Calculated properties

Crystal  Symmetry  Theory  Remark  Structural energy difference relative to the Cmcm form [meV per atom]
YGe  F-43m  RPA@r2SCAN  -  1156
rhombohedral IrSn  R3̄m  HSE  doubtful: it includes the strain energy of another functional's geometry  323.5
CsCl-type YPd  -  rSCAN  doubtful: it includes the strain energy of another functional's geometry  42.62